{"formula": "Pb2BiNbO6", "sg": "#123", "xc": "MACE-MPA-0 (machine-learned potential)", "energy of formation [eV/atom]": -1.59}
{"formula": "Ti2TaGe6", "sg": "#21", "xc": "PBEsol", "energy of formation [eV/atom]": -0.47}
{"formula": "Sr2HgI4", "sg": "R-3m", "xc": "optB86b-vdW", "energy of formation [eV/atom]": -1.73}
{"formula": "Ba2TiNbO6", "sg": "#225", "xc": "HSE06", "remark": "doubtful: it includes the strain energy of another functional's geometry", "energy of formation [eV/atom]": -3.07}
{"formula": "Ga2InB2P5", "sg": "#8", "xc": "MACE-MPA-0 (machine-learned potential)", "energy of formation [eV/atom]": -0.12}
{"formula": "ZrAuCu", "sg": "#187", "xc": "MS-PBEl", "energy of formation [eV/atom]": -0.47}
{"formula": "La5AuS8", "sg": "#82", "xc": "PBEsol", "energy of formation [eV/atom]": -1.94}
{"formula": "Ta2WCu", "sg": "#225", "xc": "r2SCAN", "energy of formation [eV/atom]": 0.11}
{"formula": "VRh", "sg": "#221", "xc": "PET-OMat-S (machine-learned potential)", "energy of formation [eV/atom]": -0.17}
{"formula": "Ir2Al3", "sg": "#164", "xc": "RPA@r2SCAN", "energy of formation [eV/atom]": -0.78}
{"formula": "BaYPt2", "sg": "#123", "xc": "OFR2", "energy of formation [eV/atom]": -0.99}
{"formula": "Ti4MoWC4", "sg": "#6", "xc": "HSE06", "energy of formation [eV/atom]": -0.77}